Simulation summary

At the TASK on r2SCAN geometries level, α-Ga<sub>2</sub>O<sub>3</sub> in space group R-3c with Sb on 1.56% of its Ga sites, N(Sb) = 6.5×10²⁰ cm⁻³ (neutral dopants in a periodic supercell, undoped r2SCAN lattice parameters, without SOC) (remark: not checked against measurements) shows a conduction band velocity normalized to the undoped band's at the level one electron per dopant would reach (corrected for the dopant array's band folding) of 0.96, a spectral weight retained by the unfolded CB at the energy that one electron per dopant would fill it to of 93 %, a Sb contribution to the conduction band at the energy reached by filling it with one electron per dopant of 1.0 % and a pre-doping CB weight on the replaced atom at E<sub>F</sub> for 1 e⁻ per dopant of 0.9 %.
At the DFT (r2SCAN) level, Ir replacing Al in ordered Sc<sub>0.125</sub>Al<sub>0.875</sub>N [Cm] (alloy with ordered site occupancy, 2a crystallographic site with 4 adjacent nitrogen atoms, 1.91 Å away on average) shows a closest iridium–nitrogen distance, charge state -2 of 2.06 Å, an Ir displacement from the ideal lattice site, charge state -2 of 0.48 Å, a closest iridium–nitrogen distance, charge state -3 of 2.05 Å, an Ir displacement from the ideal lattice site, charge state -3 of 0.59 Å, a closest iridium–nitrogen distance, charge state -4 of 2.16 Å and an Ir displacement from the ideal lattice site, charge state -4 of 0.67 Å.
At the r2SCAN+rVV10 level, the reaction O-BCl(OH)* + H2O → O-B(OH)2* + HCl (co-reactant's ligand exchange; following O-H* + BCl3 → O-BCl2* + HCl and then O-BCl2* + H2O → O-BCl(OH)* + HCl; the grafted B is bonded to one O of the surface) on α-cristobalite SiO<sub>2</sub>(101) surface with 4.9 single silanol groups/nm² (simulation box cross-sectional area: 1.63 nm2) shows a TS bond length of the new B-O bond of 1.46 Å, a TS bond length of the new H-O bond of 1.24 Å, a TS bond length of the new H-Cl bond of 1.76 Å, a transition-state O-H bond length, shorter of the two bonds broken of 1.07 Å, an interatomic O-H distance at the TS for the longer of two bonds that break of 1.18 Å and a saddle-point distance R(B···Cl) of the bond broken in the reaction of 2.91 Å.
According to DFT (r2SCAN), Cr solute in titanium (Ti) [P6<sub>3</sub>/mmc] (remark: this method missed its lab check; this route is in doubt) has an equilibrium activation enthalpy of interstitial diffusion, with its most stable site as the zero of energy of 1.81 eV.
At the DFT (r2SCAN) level, an In atom (neighbours O at 2.03, 2.07, 2.15, 2.22 and 2.27 Å; nearest metal Ga at 3.01 Å; 2.2 Å from the defect) at an O vacancy (charge +2; the missing O was bonded to 1 In, 1 Ga and 1 Zn; nearest metals Zn at 1.9 Å, In at 2.2 Å, Zn at 2.5 Å, Ga at 3.1 Å and Zn at 3.4 Å) in amorphous InGaZnO<sub>4</sub> generated with a cooling rate of 270 K/ps (remark: such values missed their lab check, which had only other elements; a learned potential made the glass; includes a lasting rearrangement of the glass; the sign means little, as η is near 1) shows a ¹¹⁵In quadrupole coupling C_Q (eQV_zz/h) of 274 MHz and an electric-field-gradient (EFG) asymmetry η of 0.99.
According to DD-PBE0, diffusion of the O vacancy along the Σ5 (310)[001] symmetric tilt grain boundary in rock-salt MgO (charge 0) (remark: the same calculation in r2SCAN missed its lab check; not relaxed in its magnetic state) has a migration energy barrier in the [001] direction of 3.17 eV, a migration energy barrier in the [1-30] direction of 3.61 eV, a minimum migration barrier over directions, relative to the bulk value of -1.78 eV and a migration barrier in the easiest direction minus the bulk's, plus the segregation energy of -2.40 eV.
According to collision-limit rate theory on CCSD(T)//ωB97X-D3(BJ), the metathesis reaction WH<sub>3</sub>Br<sub>2</sub> + AlH<sub>3</sub> → WH<sub>4</sub>Br + AlH<sub>2</sub>Br in the gas phase (remark: not checked against measurements; no saddle was found, and the real rate may be far lower; the pair may be trapped as a complex; strong spin-orbit coupling is left out) has an upper bound on log10 k<sub>HPL</sub> at 100 °C (k in cm³/molecule/s) of -9.5, an upper bound on log10 k<sub>HPL</sub> at 200 °C (k in cm³/molecule/s) of -9.4, an upper bound on log10 k<sub>HPL</sub> at 300 °C (k in cm³/molecule/s) of -9.3 and an upper bound on log10 k<sub>HPL</sub> at 400 °C (k in cm³/molecule/s) of -9.3.
At the DFT-PBEsol level, the band of the antisymmetric Si-H stretch of SiH3 bonded to C (mixed with the antisymmetric Si-H stretch of SiH3 bonded to Si; one mode per cell) at the reacting site after the step Si2H6(g) → SiH3* + SiH3* (at the two atoms of one dimer (bare Si and bare C)) on (2×1) Si(001) with H termination everywhere else (computational cell 2.4 nm² in area) (remark: not checked against measurements; the product may have lower forms; rough, from few k-points) shows an in-plane IR intensity per cell (x + y) of 220 km/mol.
According to DFT (r2SCAN), a Zn atom (bonded to 4 O; 3.65 Å from the defect) at interstitial H (charge -1; as H on metal; nearest metals Zn at 1.6 Å, Zn at 1.8 Å, Zn at 3.0 Å, Zn at 3.6 Å and Ga at 3.7 Å) in amorphous multicomponent oxide with In, Ga and Zn cations in a mole ratio of 3:1:2 (remark: such values missed their lab check; a learned potential made the glass; usually not the lowest form at this charge; includes a lasting rearrangement of the glass) has a ⁶⁷Zn quadrupolar coupling constant C_Q of 12.9 MHz and an electric-field-gradient (EFG) asymmetry η of 0.68.
According to rev-vdW-DF2, the reaction SiCH3* → CH3* + Si* on Si-terminated IrSi(011) (axes b < a < c) precovered with 12.7 Si per nm² (slab area 1.57 × 10⁻¹⁴ cm² per cell) (remark: not checked against measurements; the surface itself rearranges) has a reaction energy for separately adsorbed reactants and products of -0.25 eV.
According to rev-vdW-DF2, S on Se's site beside a vacancy of Se in the same plane in free-standing monolayer 2H-WSe2 has a lowest-energy charge state for a mid-gap Fermi level of 0.00 e.
According to optB86b-vdW on r2SCAN geometries, Sc replacing Ti in RuTi [Pm-3m] (rich limits from the elemental reference phases or the onset of spontaneous vacancy formation, neglecting secondary compound phases) (remark: not checked against measurements) has a dissolution energy of Sc from bulk Sc (Ru-rich) of -1.34 eV and a dissolution energy of Sc from bulk Sc (Ti-rich) of 0.19 eV.
At the rev-vdW-DF2//r2SCAN+rVV10 level, the reaction CH3* + H* → CH2* + H2(g) (elimination from an adsorbed fragment; the group's H leaves with the other site's H) at two neighbouring atoms of a step's edge (C-CH3 and C-H) on otherwise H-covered 4H-SiC(0001) with bilayer steps (2.62 nm² cell) (remark: not checked against measurements) shows a reaction energy ΔE<sub>r</sub> to the isolated products of 3.70 eV, a reaction energy to the adsorbed products, before desorption of 3.61 eV and an energy needed to release the adsorbed product into the gas phase of 0.08 eV.
At the PBE0-D3(BJ)/SMD//B3LYP-D4 level, the process HF + Ge(OH)(GeH<sub>3</sub>)<sub>2</sub>(OGeH<sub>3</sub>) → GeH<sub>3</sub>(OH) + GeF(OH)(GeH<sub>3</sub>)<sub>2</sub> in the aqueous phase (solutes in molecular (undissociated) form, 1 M in pure water, implicit solvation only) (remark: checked against only a few measurements; the continuum hydrates HF too weakly) shows a Gibbs free energy of reaction at 25 °C of -35.3 kJ mol⁻¹.
At the HSE06 ΔSCF on r2SCAN+rVV10 geometries level, a C atom (in a molecule with no bond to the surface; bonded to 2 H, C and Si) of intact adsorbed (3-aminopropyl)triethoxysilane on β-Si<sub>3</sub>N<sub>4</sub>(0001) slab terminated by 6.0 NH<sub>2</sub> and 6.0 NH per square nanometer of surface (surface coverage 0.67 nm⁻²) (remark: its lab check passed, but had no case like this) shows an E<sub>B</sub>(C 1s) (adsorbate-free surface E<sub>vac</sub> = 0, calibrated to one experimental line) of 288.84 eV.
According to DFT (r2SCAN), amorphous Ga<sub>2</sub>O<sub>3</sub> containing an O_i defect (average over sites) (remark: a learned potential made the glass; not checked against measurements; it may sooner change its charge at most sites; a lower hop is often missed) has a lowest single-hop barrier (charge 0, the O-O bond passes to another pair of O) of 1.09 eV.